{"formula": "clean NiAl(110) surface", "case": "O atom (bonded to C and Si, and to Al of the surface) of intact adsorbed SiMe3(OMe), coverage 1.08 × 10¹⁴ cm⁻²", "xc": "r²SCAN on r²SCAN+rVV10 geometries", "ground-state Bader charge of O [e]": -1.46}
{"formula": "amorphous In-Ga-Zn oxide (In:Ga:Zn = 4:2:3)", "case": "O atom (bonded to 3 In and 1 Ga; 2.61 Å from the defect) at an O vacancy holding two H (charge +2; as one H on metal and a hydroxyl; the missing O was bonded to 4 In; nearest metals In at 2.1 Å, In at 2.3 Å, In at 2.6 Å, In at 2.6 Å and In at 3.3 Å)", "xc": "DFT (r2SCAN)", "remark": "not checked against measurements; a learned potential made the glass; without the cell's charged background, about 0.2 eV higher per unit of positive charge; with the core hole its sign may differ", "initial-state contribution to the O 1s binding energy shift from the average over O atoms in the defect-free film [eV]": -0.01, "initial-state O 1s core-level binding energy shift relative to the same atom in the defect-free structure [eV]": 0.38}
{"formula": "In-Ga-Zn oxide (amorphous, 2:1:1 metal atomic ratio)", "case": "In atom (bonded to 5 O; 3.99 Å from the defect) at an O vacancy holding one H (charge -1; as H on metal; the missing O was bonded to 3 In and 1 Zn; nearest metals In at 2.0 Å, In at 2.1 Å, Zn at 2.3 Å, In at 2.5 Å and Zn at 3.3 Å)", "xc": "DFT (r2SCAN)", "remark": "such values missed their lab check, which had only other elements; a learned potential made the glass; it may ionize in a larger cell; metals trap two of the electrons, and in HSE06 such forms are almost never as stable as charge +1; includes a lasting rearrangement of the glass", "¹¹⁵In NQCC (C_Q) [MHz]": 199, "quadrupolar asymmetry": 0.66}
{"formula": "a free-standing (110) film of 7 cation layers cut from rock salt (Fm-3m) ZnO", "case": "bare", "xc": "r²SCAN+rVV10", "remark": "not checked against measurements; it may have no barrier to the lower form; only metastable; the k-mesh can miss a band edge", "χ (bulk CBM, two-surface average) [eV]": 4.16}
{"formula": "clean Co(0001)", "case": "reaction MoO2Cl2 → MoO2Cl* + Cl* at a full inhibitor layer of ethanol (bound by EtOH → C2H5O* + ½ H2; 5.4 per nm²), less one molecule per cell,, A = 1.47 nm², P = 10 Pa", "xc": "transition-state theory on r²SCAN+rVV10", "remark": "not checked against measurements; a higher saddle may lie on the way; the product can fall back, so it assumes a further step that takes 1 s; the reference layer relaxed to a lower form; with estimated vibrations", "log10 of net reaction events per site per second at 250 °C, disregarding competing reactions": -2.2, "log10 of net reaction events per site per second at 400 °C, disregarding competing reactions": -1.7, "log10 of net reaction events per site per second at 550 °C, disregarding competing reactions": -1.4}
{"formula": "single gas-phase pair of neutral Ti and Hg atoms", "case": "lowest state found, referenced to the free atoms", "xc": "scalar-relativistic ωB97M-V", "remark": "not checked against measurements", "E_int at R = 0.3 Å [eV]": 9867.9, "E_int at R = 0.35 Å [eV]": 6607.7, "E_int at R = 0.4 Å [eV]": 4528.9, "E_int at R = 0.45 Å [eV]": 3192.6, "E_int at R = 0.5 Å [eV]": 2318.0, "E_int at R = 0.6 Å [eV]": 1296.1}
{"formula": "Si", "sg": "Fd-3m", "case": "interstitial S at the Frank partial of interstitial type, Burgers vector 1/3⟨111⟩, line along ⟨110⟩, fault plane (111), core structure: 5/7 ring, with every atom fourfold, one defect per 15.4 Å of line", "xc": "DFT (r2SCAN)", "remark": "this method missed its lab check", "defect–dislocation binding energy for q = 0, positive for attraction [eV]": 2.22}
{"formula": "the second transition state in the aqueous cleavage of the Ge-Sn bond of GeH2(OH)-SnH3 (a cluster model of GeSn) by OH⁻", "case": "3 further explicit waters, etchant at 1 mol/L, direct path with no adduct; at this point: H transfer", "xc": "ωB97M-V/SMD//B3LYP-D4", "charge of the central Ge in Knizia's intrinsic atomic orbital scheme [e]": 1.13, "charge of the departing Sn atom in the intrinsic atomic orbital basis [e]": 0.26}
{"formula": "clean Ru(0001)", "case": "one impact of a neutral 25 eV F atom, snapshot at peak force on a projectile launched straight down at a 0 K slab, toward a spot 0.1 Å from the highest Ru atom, on a line 0.10 Å from a top Ru and 1.48 Å from another Ru 2.0 Å below the top", "xc": "RPBE on r²SCAN geometries", "remark": "not checked against measurements; one trajectory, not a mean", "potential energy V (zero for the slab at rest with the projectile far away) [eV]": 21.55}
{"formula": "BaPtP", "sg": "P2_13, no. 198", "case": "after r2SCAN structural relaxation", "xc": "HSE06 + Boltzmann transport with a constant mean free path", "remark": "the same calculation in r2SCAN missed its lab check; the mean Hall coefficient's sign depends on the scattering that is assumed", "ordinary low-field Hall coefficient RH at 295 K (negative for electrons) [×10⁻¹⁰ m³/C]": 28.7}
{"formula": "the reaction CH3CHCHC* → CH2CHCHC* + H* on Al/Ir-terminated IrAl(110)", "xc": "harmonic transition-state theory on RPBE//rev-vdW-DF2", "log10(kf/s⁻¹) at 200 °C": 9.6, "log10(kf/s⁻¹) at 300 °C": 10.3, "log10(kf/s⁻¹) at 400 °C": 10.8, "log10 of the reverse rate constant in s⁻¹ at 300 °C, per site at unit coverages": 6.9}
{"formula": "rhombohedral-stacked MoSe2 bilayer in the AbA BcB configuration", "case": "under 8 GPa of vertical compressive stress, atomic planes lettered upward, capitals mark anions", "xc": "rev-vdW-DF2", "remark": "not checked against measurements; sensitive to the choice of valence shells", "spacing of the atomic planes bounding the van der Waals gap [Å]": 2.645}